{"formula": "B2 NiGa", "sg": "Pm-3m, No. 221", "xc": "DFT-PBEsol", "average DOS within approximately ±0.2 eV of the Fermi level [states/eV per atom]": 0.430, "average vF [10⁵ m/s]": 7.264}
{"formula": "Fe5Ni3", "sg": "C2, No. 5", "case": "-4.5% uniaxial strain along [010]", "xc": "DFT-PBEsol", "average DOS within approximately ±0.2 eV of the Fermi level [states/eV per atom]": 0.954, "spin polarization ratio near the Fermi energy [%]": -35.52, "largest atomic spin magnetic moment [Bohr magnetons]": 2.528, "E(ε) − E(0) [meV atom⁻¹]": 11.24, "applied uniaxial stress (σ > 0 for tension) [GPa]": -6.632}
{"formula": "Zr2NbN3", "sg": "P-3m1, No. 164", "xc": "DFT-r2SCAN", "average DOS within approximately ±0.2 eV of the Fermi level [states/eV per atom]": 0.344}
{"formula": "Hf2CoPt3Si4", "sg": "P-4m2, No. 115", "case": "+4.5% biaxial strain in the (001) plane", "xc": "DFT (LDA)", "average DOS within approximately ±0.2 eV of the Fermi level [states/eV per atom]": 0.582, "spin polarization ratio near the Fermi energy [%]": -11.58, "largest atomic spin magnetic moment [Bohr magnetons]": 0.684}
{"formula": "NbSSe", "sg": "P-3m1, No. 164", "case": "on the lattice of MoSSe", "xc": "DFT (LDA)", "average DOS within approximately ±0.2 eV of the Fermi level [states/eV per atom]": 0.838}
{"formula": "TaNb2HfC3", "sg": "R3m, No. 160", "case": "on the lattice of TaNb2VC3", "xc": "DFT-PBE", "average DOS within approximately ±0.2 eV of the Fermi level [states/eV per atom]": 0.381}
{"formula": "InGaSb2", "sg": "R-3m, No. 166", "xc": "PW91+SOC", "average DOS within approximately ±0.2 eV of the Fermi level [states/eV per atom]": 0.561, "average vF [10⁵ m/s]": 8.486}
{"formula": "cubic double perovskite Ba2CaOsO6", "xc": "DFT-r2SCAN", "average DOS within approximately ±0.2 eV of the Fermi level [states/eV per atom]": 0.434, "spin polarization ratio near the Fermi energy [%]": 100, "largest atomic spin magnetic moment [Bohr magnetons]": 0.949}
{"formula": "Na2TiWO6", "sg": "P4/mmm", "xc": "LAK", "average DOS within approximately ±0.2 eV of the Fermi level [states/eV per atom]": 0.064}
{"formula": "Ga3P2As", "sg": "P-3m1, No. 164", "xc": "DFT-r2SCAN", "average DOS within approximately ±0.2 eV of the Fermi level [states/eV per atom]": 0.415}
{"formula": "TaW6", "sg": "I4/mmm", "case": "-0.75% biaxial strain in the (001) plane", "xc": "WC", "remark": "doubtful", "average DOS within approximately ±0.2 eV of the Fermi level [states/eV per atom]": 0.350}
{"formula": "BiCoO2S", "sg": "P4mm", "xc": "DFT-PBEsol", "remark": "doubtful", "average DOS within approximately ±0.2 eV of the Fermi level [states/eV per atom]": 0.743}
{"formula": "ZrTiSi2", "sg": "P-6m2, No. 187", "xc": "DFT-r2SCAN", "average DOS within approximately ±0.2 eV of the Fermi level [states/eV per atom]": 0.213}
{"formula": "Ti2PtSe2Te4", "sg": "P3m1, No. 156", "case": "-4.5% uniaxial strain along [11-20]", "xc": "LAK", "average DOS within approximately ±0.2 eV of the Fermi level [states/eV per atom]": 0.352}
{"formula": "niobium phosphide (NbP)", "sg": "Pnma, No. 62", "xc": "DFT-PBEsol", "average DOS within approximately ±0.2 eV of the Fermi level [states/eV per atom]": 0.387}
{"formula": "TiNbSi4", "sg": "F222, No. 22", "case": "-0.8% uniaxial strain along [100]", "xc": "DFT-r2SCAN", "average DOS within approximately ±0.2 eV of the Fermi level [states/eV per atom]": 0.245}